## diamond cubic silicon, point defect Ruᵢ, charge -1, spin 1/2, about D2d symmetry, nucleus: Si with 4 Si at 2.36 Å, 6.09 Å from the atom with the most spin, mean of 8 alike
PBEsol on HSE06 geometries results
remark: the isotropic part lacks core polarization
A_iso(²⁹Si): 1.80 MHz
²⁹Si anisotropic hyperfine parameter b (with A∥ = a + 2b): -0.50 MHz

## Ga₂O₃ in the amorphous state, O atom (bonded to 3 Ga; 3.33 Å from the defect) at an O vacancy (charge +2; the missing O was bonded to 3 Ga; nearest metals Ga at 2.1 Å, Ga at 2.4 Å, Ga at 3.0 Å, Ga at 3.2 Å and Ga at 3.5 Å)
LAK on r2SCAN geometries results
remark: such values missed their lab check; a learned potential made the glass; the structure isn't a minimum in HSE06; includes a lasting rearrangement of the glass
C_Q(¹⁷O): 4.37 MHz